DFT results

rev-vdW-DF2 run on clean, 2×1-reconstructed (001) face of silicon, band of the twist of BH2 bonded to Si and Sn (mixed with the bend of SiH bonded to B, two Si and Sn; one mode per cell) at the reacting site after the step BH3(g) → BH2* + H* (at the two atoms of one dimer (bare Si and bare Sn)), 2.4 nm² cell (remark: not checked against measurements; the product may have lower forms) finished: IR intensity per cell from the dynamic dipole normal to the surface = 0.0 km/mol
DD-PBE0 on HSE06 geometries run on hexagonal La2O3 (P-3m1), Zr on La's site next to interstitial O, charge +2, spin 1/2, about C1 symmetry, nucleus: O with 1 O at 1.33 Å, 1 Zr at 2.33 Å and 3 La at 2.57 to 2.97 Å, part of the defect and with the most spin (remark: the sign means little, as η is near 1) finished: quadrupolar coupling constant χ of oxygen-17 = 14.4 MHz
r²SCAN run on TiTaN₂ (I4₁/amd, #141), N-vacancy-assisted migration of N-site Be, an ordered alloy finished: beryllium Bader net charge in the minimum-energy state = 0.12 e, m_Be, lowest-energy state = 0 μ_B, relaxation volume in the lowest-energy state = 3.1 Å³, shortest Be-Ti distance in the lowest-energy state = 2.16 Å, shortest Be-Ta distance in the lowest-energy state = 2.20 Å
HSE run on zinc blende gallium phosphide, substitutional Cr impurity at the Ga site, charge -2, spin 5/2, about Td symmetry, nucleus: P with 4 Ga at 2.35 to 2.37 Å, 5.97 Å from the atom with the most spin, mean of 12 alike (remark: the isotropic part lacks core polarization) finished: weakest principal phosphorus-31 hyperfine coupling = 9.47 MHz, middle principal phosphorus-31 HFC value by magnitude = 9.58 MHz, largest-magnitude principal value of the ³¹P hyperfine tensor = 11.5 MHz
PBE0-D3(BJ)/SMD//B3LYP-D4 run on water attack on cluster-modeled SiGe (SiH₂(GeH₃)-GeH₃) with Si-Ge bond rupture in aqueous solution, 1 further explicit water, in pure water, direct path with no adduct (remark: this method missed its lab check) finished: relative Gibbs energy of the pre-reactive complex (25 °C, separated reactants as zero) = 18.7 kJ/mol, Gibbs energy at 25 °C of the activated complex (forming Si···O, breaking Si···Ge, transfer of H) minus that of the isolated reactants = 141.6 kJ/mol, G_rel of the product complex (25 °C, reference: infinitely separated reactants) = -18.7 kJ/mol
LAK on r2SCAN geometries run on AlAs (F-43m) with Se on 1.56% of the As sites (3.4×10²⁰ cm⁻³), periodic array of neutral dopants, at the undoped r2SCAN lattice, no spin-orbit coupling (remark: the same calculation in HSE06 missed its lab check) finished: Fermi level relative to the valence band maximum = 2.357 eV, conduction-electron optical mass m_opt = 0.404 m0, bare free-carrier plasmon energy = 1.08 eV
RPBE ΔSCF on r2SCAN+rVV10 geometries run on clean (100) surface of TiN, N atom (in C3H8N; bonded to 2 C, and to Ti of the surface) of the adsorbed product of the step Zr(NEtMe)4 → Zr(NEtMe)3* + NEtMe*, coverage 0.86 per nm² (remark: not checked against measurements; the product may have lower forms; the hole is probably overscreened in this small cell) finished: core-level N 1s binding-energy shift (relative to N bonded to 2 C and Zr in gaseous Zr(NEtMe)4, after adding the adsorbate-free surface's work function) = -2.10 eV
RPBE//rev-vdW-DF2 run on loss of one O atom from adsorbed MoOCl₄ to the Mo(110) surface, leaving MoCl₄* and O*, at a CO precoverage of 10.7 per nm², 1.12 nm² cell (remark: the layer rearranges into a higher form than its reference, and a lower one may exist; only an estimate, as no saddle converged; it binds differently on the clean surface) finished: change in transition-state energy from the clean surface, with both energies relative to the gas = 6.41 eV
DFT-LDA run on wurtzite-structure ZnS, stress-free, uniform polarization reversal through the layered hexagonal structure (remark: not checked against measurements) finished: energy barrier for polarization reversal = 361.6 meV per formula unit
RPBE//rev-vdW-DF2 run on reaction AlH2(N(CH3)2)* → AlH(N(CH3)2)* + H* on Al/Cu-terminated η2-CuAl(001) (axes b < c < a) finished: activation energy from the adsorbed reactant = 0.69 eV, Ea,app (from the gas-phase reactant) = -0.92 eV
r2SCAN molecular dynamics run on Ru(0001), with a full layer of H in fcc hollows, recoil ejection of RuH from the surface, kick along the outward normal to the group RuH as a whole with ligands that it shared with its neighbours, which has 9 Ru-Ru, 2 Ru-H and 2 H-Ru bonds to the surface and whose Ru lies 1.04 Å below the highest atom, 1.01 nm² cell at 0 K, one trajectory after a recoil of 8.631 eV, the departing fragment being the kicked atoms with any ligands that hung on them, less any that have broken away finished: spin moment integrated in the departing fragment's atomic spheres at 13.99 fs = 0.00 μ_B, spin moment integrated in the departing fragment's atomic spheres at 27.19 fs = 1.86 μ_B, spin moment integrated in the departing fragment's atomic spheres at 42.59 fs = 2.25 μ_B, spin moment integrated in the departing fragment's atomic spheres at 59.77 fs = 2.25 μ_B, spin moment integrated in the departing fragment's atomic spheres at 79.57 fs = 2.39 μ_B, spin moment integrated in the departing fragment's atomic spheres at 105.97 fs = 2.83 μ_B
HSE run on hexagonal boron nitride, complex formed by a substitutional C impurity at the N site and a substitutional Be impurity at the B site, at the measured lattice, charge +1, spin 1/2, about Cs symmetry, nucleus: N with 2 B at 1.46 Å and 1 Be at 1.67 Å, with the most spin, mean of 2 alike finished: isotropic ¹⁴N hfcc = 28.1 MHz, ¹⁴N dipolar HFCC A_dip (A∥ = A_iso + 2A_dip) = 23.4 MHz, ¹⁴N NQCC = 2.89 MHz, ηQ = 0.47, integrated spin magnetization in the atom's Voronoi volume = 0.452 electrons, spin-up minus spin-down s occupation in the atom's PAW sphere = 0.016 electrons
HSE06 on r2SCAN geometries run on amorphous In-Ga-Zn oxide (In:Ga:Zn = 3:2:1), O atom (bonded to 1 In, 1 Ga and 1 Zn; 3.98 Å from the defect) at an O vacancy holding one H (charge -1; as H on metal; the missing O was bonded to 2 In, 1 Ga and 1 Zn; nearest metals Zn at 1.8 Å, Ga at 2.0 Å, In at 2.2 Å, In at 2.6 Å and In at 3.3 Å) (remark: such values missed their lab check; a learned potential made the glass; it may ionize in a larger cell; metals trap two of the electrons, and in HSE06 such forms are almost never as stable as charge +1; includes a lasting rearrangement of the glass) finished: electric quadrupole coupling constant C_Q of the O-17 nucleus = 6.74 MHz
r2SCAN+rVV10 run on N₂O on clean Cu(100), coverage 0.99 per nm², intact (remark: at best metastable, as a reacted form is lower in r2SCAN+rVV10) finished: shortest N_ads–Cu_surf bond distance = 1.90 Å, shortest O_ads–Cu_surf bond distance = 1.93 Å, largest change in N-O bond length on adsorption = 0.143 Å, largest adsorption-induced change in N-N bond length = 0.135 Å
LAK on r2SCAN geometries run on amorphous multicomponent oxide with In, Ga and Zn cations in a mole ratio of 3:1:1, O atom (bonded to 1 In and 2 Zn; 3.94 Å from the defect) at interstitial H (charge -1; as H on metal; nearest metals Zn at 1.6 Å, In at 2.3 Å, In at 2.6 Å, Zn at 3.7 Å and Ga at 3.7 Å) (remark: such values missed their lab check; a learned potential made the glass; usually not the lowest form at this charge; includes a lasting rearrangement of the glass) finished: electric quadrupole coupling constant C_Q of the O-17 nucleus = 3.90 MHz
r2SCAN+rVV10//rev-vdW-DF2 run on reaction Ni(iPr-dad)2(g) + 19 O2(g) → Ni(s) + 12 CO2(g) + 4 HCN(g) + 14 H2O(g), iPr-dad: 1,4-diisopropyl-1,4-diazabutadiene (remark: this method missed its lab check, putting depositions too far uphill) finished: electronic reaction energy ΔEr = -70.04 eV, reaction Gibbs energy at 200 °C with all gaseous species at partial pressures of 1 bar = -77.31 eV, reaction Gibbs energy at 300 °C with all gaseous species at partial pressures of 1 bar = -78.80 eV, reaction Gibbs energy at 400 °C with all gaseous species at partial pressures of 1 bar = -80.29 eV
r2SCAN+rVV10 run on hexacoordinate site on the (100) face of ScF₃, reaction Sc* + F* + HNMe2(g) → Sc(NMe2)* + HF(g) at a top Sc atom (originally bonded to 6 F), 1.62 nm² cell (remark: not checked against measurements) finished: ligand-uptake reaction energy = 1.10 eV
r²SCAN run on amorphous oxide of In and Zn in the atomic ratio 1:3, Zn atom (bonded to 4 O; 3.48 Å from the defect) at interstitial H (charge -1; as H on metal; nearest metals Zn at 1.6 Å, Zn at 1.7 Å, Zn at 2.7 Å, In at 2.9 Å and Zn at 3.2 Å) (remark: not checked against measurements; a learned potential made the glass; usually not the lowest form at this charge; includes a lasting rearrangement of the glass; without the cell's charged background, about 0.2 eV higher per unit of positive charge; with the core hole its sign may differ) finished: initial-state zinc 1s core-electron binding energy minus its mean value in the film without defects = 0.29 eV, initial-state chemical shift of the Zn 1s XPS binding energy from the same atom's defect-free value = 0.16 eV
HSE06 on r2SCAN geometries run on amorphous oxide of Ga and Zn in the atomic ratio 1:5, O atom (bonded to 4 Zn; 3.01 Å from the defect) at interstitial H (charge -1; as H on metal; nearest metals Zn at 1.6 Å, Zn at 1.7 Å, Zn at 3.1 Å, Zn at 3.5 Å and Ga at 3.5 Å) (remark: such values missed their lab check; a learned potential made the glass; usually not the lowest form at this charge; includes a lasting rearrangement of the glass) finished: electric quadrupole coupling constant C_Q of the O-17 nucleus = 2.36 MHz
GGA-PBEsol run on perovskite CaTiO₃ supercell of 8 formula units with 1 Ca replaced by Bi and another 1 by Li, lowest arrangement found, stress-free, space group Pm, pseudocubic axes a ≤ b ≤ c (remark: not checked against measurements; the perovskite cell's tilts and polarity may come from its cation order) finished: mean octahedron–anion–octahedron bond angle = 152.5 degrees, maximum lattice angle deviation from 90° = 1.4 degrees
ωB97X-D3(BJ) run on an intermediate of the gas-phase silylation Ta((CH3)3CN)(N(CH3)2)3 + SiHCl3 → Ta((CH3)3CN)(N(CH3)2)2(SiCl3) + HN(CH3)2, singlet, whose only reacting bonds are the old Ta-N and the new H-N finished: Ta-N internuclear distance for the bond broken in going from reactants to products = 2.40 Å, Mayer bond order of the reaction's scissile Ta–N bond = 0.34, H-Si internuclear distance for the bond broken in going from reactants to products = 3.18 Å, Mayer bond order of the reaction's scissile H–Si bond = 0.00, r(Ta–Si) for the bond made in the reaction = 3.80 Å, Ta-Si Mayer bond order (bond formed by the reaction) = 0.00
PBEsol on r2SCAN geometries run on rhodium aluminide (Pm3̄m, #221), vacancy-assisted Os migration, starting from Os on Al's site and a vacancy of Al, whose lowest pair has Os moved to Rh's site (remark: not checked against measurements; an upper bound; activation energies built on it missed their lab check) finished: migration energy for three-dimensional diffusion = 2.53 eV, maximum saddle-point energy of the dopant-moving jumps, with the lowest dopant–vacancy pair as zero = 2.14 eV
RPBE//r2SCAN+rVV10 run on hydroxylated α-phase Al₂O₃(0001) at 15.3 bridging OH per nm², reaction O-H* + B(OEt)3 → O-B(OEt)2* + EtOH (first ligand exchange), 1.37 nm² cell (remark: r2SCAN+rVV10 missed its lab check on barriers) finished: reaction barrier with respect to the adsorbed initial state = 0.99 eV, relative energy of the TS (separated reactants = 0) = 1.40 eV, reverse activation barrier Ea,r with respect to the adsorbed products = 0.90 eV, overall kinetic barrier (largest E_later − E_earlier over all pairs of states, counting desorption) = 1.40 eV
DD-r2SCAN run on β-silicon nitride, complex formed by a substitutional Ti impurity at the Si site and a substitutional C impurity at the Si site, net spin 0 μB at charge 0 and 1 μB at charge -1, in a metastable form at charge 0 (remark: such values missed their lab check) finished: classical (Franck-Condon) emission energy for radiative electron capture at charge 0 = 2.74 eV, vertical excitation energy from the defect level to the CBM, initial charge state -1 = 4.24 eV, vertical emission energy for radiative hole capture at charge state -1 = 2.71 eV, E_abs for hole photoemission to the valence band from q = 0 (vertical) = 4.21 eV